Calculated properties

| Crystal | Space group | Case | Theory | Remark | Result |
|---|---|---|---|---|---|
| ScCoIn5 | P4/mmm | Ni_Co, 1-in-4 replacement | DFT (r2SCAN) | - | a-axis length 4.490 angstrom; lattice parameter c 7.287 angstrom; average distance from the dopant site to its 8 nearest neighbors 2.686 angstrom; volumetric strain based on volume per atom 0.239 % |
| IrNiO4 | P2/c | - | DFT (r2SCAN) | doubtful | a-axis length 4.371 angstrom; lattice constant b 5.485 angstrom; lattice parameter c 4.980 angstrom; density ρ 8.762 g/cm³; average nearest-neighbour interatomic distance 1.917 angstrom; conventional unit-cell parameter β 91.20 deg |